First-principles data

the reaction SiF* + H* → HF* + Si* on Si-terminated IrSi(011) (axes b < a < c)
functional: RPBE//rev-vdW-DF2
activation barrier from the separately adsorbed reactants: 1.98 eV

the reaction CH3C(C)C(CH2)(CH3)O* + O* → CH3C(C)C(CH)(CH3)O* + OH* on Ru(0001)
functional: rev-vdW-DF2
remark: this method missed its lab check
activation barrier from the separately adsorbed reactants: 1.61 eV

SiBr(a) + H(a) → HBr(a) + Si(a) on Mo(321)
functional: rev-vdW-DF2
remark: this method missed its lab check; probably too high; only an estimate, as no saddle converged
activation barrier from the separately adsorbed reactants: 2.01 eV

the reaction Ir(CH2CHCH2)* + O* → Ir(CH2CCH2)* + OH* on Ir(211)
functional: r2SCAN+rVV10//rev-vdW-DF2
remark: the same calculation in rev-vdW-DF2 missed its lab check
activation barrier from the separately adsorbed reactants: 1.75 eV

the reaction CHNC(CH3)NC* + O* → CNC(CH3)NC* + OH* on Rh(111)
functional: RPBE//rev-vdW-DF2
activation barrier from the separately adsorbed reactants: 1.54 eV

the reaction Al(C2H5)3* + TiCl4* → Al(C2H5)3Cl* + TiCl3* on Al-terminated γ-TiAl(110)
functional: r2SCAN+rVV10//rev-vdW-DF2
remark: the same calculation in rev-vdW-DF2 missed its lab check; the slab's lower magnetic state isn't used
activation barrier from the separately adsorbed reactants: 1.27 eV

SiBr* + H* → HBr* + Si* step on the Si-terminated (10$\bar{1}$2) facet of TaSi$_2$
functional: optB88-vdW//rev-vdW-DF2
remark: the same calculation in rev-vdW-DF2 missed its lab check; the surface itself rearranges; an earlier saddle may be higher
activation barrier from the separately adsorbed reactants: 1.74 eV

surface reaction NH$_3$_ads + O_ads → NH$_2$_ads + OH_ads on Al-terminated RuAl(100)
functional: optB88-vdW//rev-vdW-DF2
remark: the same calculation in rev-vdW-DF2 missed its lab check; a lower minimum lies just before the saddle; the top lies below the separated reactants or products
activation barrier from the separately adsorbed reactants: -0.20 eV